Computed values

amorphous Si$_{3}$N$_{4}$ surface with 4.3 NH$_{2}$ nm⁻² and 4.3 NH nm⁻², inhibitor layer of butylamine (bound by BuNH2 → C4H11N*), supercell area 1.16 nm², surface density 0.9 molecules per nm² / r²SCAN+rVV10 (remark: one patch of a glass that a learned potential made; sensitive to the site; the slab has a lower form) / mean length of the N-Si bonds to the surface: 1.91 Å / mean Bader charge of a molecule's largest adsorbed fragment: 0.02 e / change in the cell's dipole moment from the uninhibited surface (positive if its positive end points outward): 0.20 e Å